Computed values

At the PBEsol level, In-site Li (LiIn) in bixbyite diindium trioxide (C2 site of the In sublattice, net charge -2) (remark: rough, as an atom is too loosely held to be harmonic) shows a smallest eigenvalue of the on-site force-constant matrix of Li of 1.4 eV/Å², an intermediate principal value of the onsite force-constant tensor Φ$_{ii}$ of the lithium atom of 2.2 eV/Å² and a maximum principal value of the onsite force-constant tensor Φ$_{ii}$ of the lithium atom of 2.5 eV/Å².
At the HSE06 level, a Li interstitial (Li$_\text{i}$) in rhombohedral IGZO (ZnInGaO$_{4}$) (R3m) (ordered approximant, net defect charge +1 e) shows a smallest eigenvalue of the on-site force-constant matrix of Li of 4.1 eV/Å², an intermediate principal value of the onsite force-constant tensor Φ$_{ii}$ of the lithium atom of 5.1 eV/Å² and a maximum principal value of the onsite force-constant tensor Φ$_{ii}$ of the lithium atom of 5.1 eV/Å².
According to r2SCAN, interstitial Li in wurtzite BeO (P63mc) (charge +1) has a smallest eigenvalue of the on-site force-constant matrix of Li of 9.9 eV/Å², an intermediate principal value of the onsite force-constant tensor Φ$_{ii}$ of the lithium atom of 14.6 eV/Å² and a maximum principal value of the onsite force-constant tensor Φ$_{ii}$ of the lithium atom of 14.6 eV/Å².